Crystal, Case, Method, Remark, Nuclear quadrupole coupling constant C_Q of ¹⁷O [MHz]
amorphous form of InGaZnO4, "O atom (bonded to 2 In, 1 Ga and 1 Zn; 2.60 Å from the defect) at an O vacancy holding two H (charge 0; as two H on metals; the missing O was bonded to 3 In and 1 Zn; nearest metals Zn at 1.9 Å, In at 2.2 Å, In at 2.2 Å, In at 2.3 Å and Zn at 3.0 Å)", LAK on r²SCAN geometries, "such values missed their lab check; a learned potential made the glass; the sign means little, as η is near 1", -2.95